DFT results

With ωB97X-D3(BJ), we obtain for the protonolysis reaction GeCl2(OCH3)2(g) + CH3OH(g) → GeCl(OCH3)3(g) + HCl(g) an interatomic distance R(Ge-O) of the newly created bond in the first product of 1.74 Å, a Ge–O Mayer bond order in the first product (new bond) of 1.11, a Hirshfeld partial charge on the Ge atom of the first product of 0.59 e, a length of the new hydrogen–chlorine bond in the second reaction product of 1.28 Å and a Mayer bond order of the second product's new hydrogen–chlorine bond of 0.99.
With B3LYP-D4/C-PCM, we obtain for the second transition state in the aqueous cleavage of the Ge-O bond of Ge(OH)F2-OSiH3 (a cluster model of SiGe's oxide) by F⁻ (3 further explicit waters, etchant at 1 mol/L, associative path; at this point: H transfer) an internuclear distance of the scissile Ge–O bond to the leaving group of 1.797 Å and an abs(ν_imag) of 114 cm-1.
With B3LYP-D4/C-PCM, we obtain for the first intermediate in the aqueous cleavage of the Ge-O bond of Ge(OH)3-OSiH3 (a cluster model of SiGe's oxide) by HF (6 further explicit waters, etchant at 1 mol/L, associative path; at this point: adduct) an internuclear distance of the scissile Ge–O bond to the leaving group of 1.870 Å, a germanium–fluorine distance in the new bond of 1.906 Å and a ∠(new ligand–central atom–leaving group) of 180 deg.
Calculations on the first transition state for Ge-O bond cleavage by F⁻ in the GeO2 cluster model Ge(OH)3-OGe(OH)3 in water (4 further explicit waters, etchant at 1 mol/L, associative path; at this point: Ge-F forms) with B3LYP-D4/C-PCM yield an internuclear distance of the scissile Ge–O bond to the leaving group of 1.778 Å, an abs(ν_imag) of 101 cm-1, a Ge···F distance for the bond being formed of 2.311 Å and an angle between the forming bond and the leaving-group bond of 83 deg.
With B3LYP-D4/C-PCM, we obtain for the second saddle point on the path by which F⁻ cleaves the Ge–O bond of the GeO2 model compound Ge(OH)3-OGe(OH)3 in water (1 further explicit water, etchant at 1 mol/L, associative path; at this point: Ge-O breaks) an internuclear distance of the scissile Ge–O bond to the leaving group of 2.745 Å and an abs(ν_imag) of 97 cm-1.
Calculations on the fifth transition state in the aqueous cleavage of the Ge-O bond of GeF3-OSi(OH)3 (a cluster model of a silicate of Ge) by HF with H3O⁺ (3 further explicit waters, etchant at 1 mol/L, its parts already together, associative path; at this point: Ge-O breaks) with B3LYP-D4/C-PCM yield an internuclear distance of the scissile Ge–O bond to the leaving group of 2.939 Å and an abs(ν_imag) of 58 cm-1.
Calculations on gaseous Ge(OH)(iPr-amd)⁻ (doublet, rearranged, anion of: (N,N'-diisopropylacetamidinato)(hydroxo)germanium) with ωB97X-D3(BJ) (remark: the ion is at best metastable) yield a Ge–O distance of 1.883 Å and a smallest Ge–N separation of 2.019 Å.